We ran HSE06+D3(BJ) on a 2D slab of stannic sulfide (two layers, parallel, S over Sn) and found that its computed direct band gap is 2.439 eV.
When GaAlS3 (Cc) is calculated with PET-OMat-S (machine-learned potential), the average volume per atom is 22.7 Å3/atom.
When a sheet of ZrS2 (two layers, parallel, S over Zr) is calculated with DFT (LDA), the adhesion energy between the two layers is 0.226 J m⁻².
When a 2D slab of ordered AlSe₀.₅S₀.₅ (two layers, parallel, Se over Al) is calculated with DFT (LDA), the computed direct band gap is 2.455 eV.
When HfGeSi₂O₈ (Pmm2) (2 + 2 superlattice) is calculated with MACE-MPA-0 (machine-learned potential), the bulk modulus B_0 is 234 GPa.
When a 2D slab of BiSbSe₂Te (two layers, parallel, Se over Te) is calculated with MACE-MPA-0+D3(BJ) (machine-learned potential), the adhesion energy between the two layers is 0.385 J m⁻².
When ordered Zr₀.₅Ti₀.₅Si (P2₁/m) is calculated with LAK (remark: doubtful: it includes the strain energy of another functional's geometry), the formation energy per atom is -0.77 eV/atom.
In experiments on YTaO4 (phase not stated), the optical gap is 5.2 eV (luminescence excitation spectrum). We ran HSE06@PBE on yttrium orthotantalate (I4̄m2) and found that its computed band gap is 4.43 eV.